Computed values

β-SiC, Sc at the Si position (Sc_{Si}), charge state -1, free-carrier scattering neglected, defect concentration 1 × 10²⁰ cm⁻³ by PBEsol (partly with r²SCAN force constants) + T-matrix and Boltzmann transport (remark: the same calculation in r2SCAN missed its lab check on dopants that give free carriers; the defect's scattering is probably a little low; may not be converged in the phonon mesh; from a small supercell, whose images affect the defect strongly) => lattice thermal conductivity at room temperature with defect scattering from force-constant changes only 268 W m-1 K-1